Compound  Space group  Case  Functional  Result
Ca3SeO6  No. 148  -  SevenNet-l3i5 (machine-learned potential)  shear modulus (Hill average) 48.29 GPa; Young's modulus (Hill average) 125.8 GPa; elastic constant C11 198.4 GPa; elastic constant C12 76.47 GPa; elastic constant C13 53.26 GPa; elastic constant C33 193.6 GPa
C4H12Al2B12Cl12  P21/c  at 1 GPa  HSE06+D3  calculated smallest direct gap 4.456 eV